DFT results

When the manganese platinum oxide Mn$_3$PtO (space group P$\bar{4}$m2) is calculated with r2SCAN meta-GGA, the net magnetization is 0.0 μB/atom.

When Nb3VSe6 (space group P6322) is calculated with RPBE, the net magnetization is 0.2 μB/atom.

When intermetallic MnRu$_3$ (space group Pmmm) is calculated with rSCAN (remark: doubtful), the net magnetization is 0.6 μB/atom.

When MnTe (space group I-4m2) (at 6 GPa) is calculated with RPBE, the net magnetization is 0.0 μB/atom.

We ran DFT (PBE) on InCuNiSn (space group F-43m) (on the lattice of AuCuNiSn) and found that its net magnetization is 0.0 μB/atom.

We ran LDA+U on calcite-type NiCO$_3$ (sheared by +4.5% between the [11$\bar{2}$0] and [1$\bar{1}$00] axes) and found that its net magnetization is 0.0 μB/atom.

We ran PW91 on β-MnNi and found that its net magnetization is 2.2 μB/atom.

When VFeP2S6 (space group C2) (+2% biaxial strain in the (001) plane, other dimensions held) is calculated with DFT-LDA, the net magnetization is 0.1 μB/atom.

We ran DFT (PBEsol) on the calcium iron oxide CaFe$_4$O$_8$ (space group R$\bar{3}$m) and found that its net magnetization is 0.5 μB/atom.

When the manganese sulfide MnS$_2$ (space group Pnnm) (ε$_{biax}$ = +1.5% in the (001) plane) is calculated with DFT (PBE), the net magnetization is 0.0 μB/atom.

When the titanium tantalum oxide TiTaO$_4$ (space group I$\bar{4}$m2) is calculated with HSE06 hybrid DFT, the net magnetization is 0.2 μB/atom.

When VSeTe (space group P$\bar{6}$m2) (cell parameters taken from MoSeTe) is calculated with rev-vdW-DF2, the net magnetization is 0.3 μB/atom.